DFT results

When the model's 13 Si atoms bonded to four O in the amorphous SiO2 on the channel's lower face in a stack of aluminum-doped HfO2/SiO2 on (001) silicon is calculated with PBEsol on HSE06 geometries (remark: atoms' shifts narrowly missed their lab check; one small model of the interface; the frozen core made Si's shifts 12% too large in test molecules; includes this model's interface dipole), the mean initial-state Si 2p binding-energy shift (relative to the mean line inside the Si) is 1.70 eV, the lowest initial-state Si 2p binding-energy shift (relative to the mean line inside the Si) is 1.08 eV and the highest initial-state Si 2p binding-energy shift (relative to the mean line inside the Si) is 2.33 eV.

We ran PBEsol on HSE06 geometries on the model's 109 Si atoms bonded to four Si in the Si in a stack of SiO2/Si(001) interface (remark: atoms' shifts narrowly missed their lab check; one small model of the interface; the frozen core made Si's shifts 12% too large in test molecules) and found that its mean initial-state Si 2p binding-energy shift (relative to the mean line inside the Si) is -0.03 eV, its lowest initial-state Si 2p binding-energy shift (relative to the mean line inside the Si) is -0.49 eV and its highest initial-state Si 2p binding-energy shift (relative to the mean line inside the Si) is 0.27 eV.

We ran PBEsol on HSE06 geometries on the model's 78 Si atoms bonded to four C in the 4H-SiC in a stack of atomistic model 4 of SiO2 on the basal planes of 4H-SiC (remark: atoms' shifts narrowly missed their lab check; one small model of the interface; the frozen core made Si's shifts 12% too large in test molecules) and found that its mean initial-state Si 2p binding-energy shift (relative to the mean line inside the 4H-SiC) is 0.00 eV, its lowest initial-state Si 2p binding-energy shift (relative to the mean line inside the 4H-SiC) is -0.34 eV and its highest initial-state Si 2p binding-energy shift (relative to the mean line inside the 4H-SiC) is 0.35 eV.